Computed values

## Co3WTi2Ge3 (010) (space group Amm2, #38), thickness t = 10.5 Å
HSEsol results
remark: doubtful: the cells may be in different spin or electronic states, so their differences needn't come from the stated change
magnetization M: 0.36 μ_B/atom

## Co4Fe3 (space group I4/mmm, #139)
DFT (PBEsol) results
magnetization M: 2.11 μ_B/atom

## FeTi5N6 (010) (space group C2/m, #12), thickness t = 8.9 Å
DFT (PBEsol) results
remark: not the ground state
magnetization M: 0.27 μ_B/atom

## Ru2VSi (space group P42/mmc, #131)
DFT (PBEsol) results
magnetization M: 0.10 μ_B/atom

## Ni2CuAgRu2 (space group Pm, #6)
DFT (PBEsol) results
magnetization M: 0.36 μ_B/atom

## AlCoFe4, (110) film, thickness ≈ 8 Å
r2SCAN meta-GGA results
magnetization M: 2.04 μ_B/atom

## InRh2Pu2 (space group P4/mbm, #127)
r2SCAN meta-GGA results
magnetization M: 2.01 μ_B/atom

## CmAs (space group Fm-3m, #225)
OFR2 results
magnetization M: 3.48 μ_B/atom

## SnFe3Ge, (10-11) film, ≈8-Å-thick layer with the outermost Fe substituted by Co, indices in the ordered crystal's lattice basis
r2SCAN meta-GGA results
magnetization M: 1.33 μ_B/atom

## TbLiSe2 (11-20) (space group R-3m, #166), thickness t = 4.0 Å
r2SCAN meta-GGA results
magnetization M: 1.50 μ_B/atom

## Ni5Co4Fe4 (100) (space group I4/m, #87), thickness t = 13.4 Å
r2SCAN meta-GGA results
magnetization M: 1.77 μ_B/atom

## Fe3V2Si (10-10) (space group P63/mmc, #194), thickness t = 4.0 Å
DFT (PBEsol) results
magnetization M: 0.72 μ_B/atom

## Ni3Al (space group P63/mmc), (10-10) surface, 8.7 Å film
HSE06 hybrid DFT results
magnetization M: 0.41 μ_B/atom

## PtPd5FeCr (space group Amm2, #38)
DFT (PBEsol) results
magnetization M: 0.88 μ_B/atom

## MgMnAu2 (space group Fm-3m), (110) surface, 4.5 Å film
PBEsol+SOC results
magnetization M: 1.09 μ_B/atom

## MnSnSb2O8 (space group Cmmm), (010) surface, 6.8 Å film
HSE06 hybrid DFT results
remark: not the ground state
magnetization M: 0.42 μ_B/atom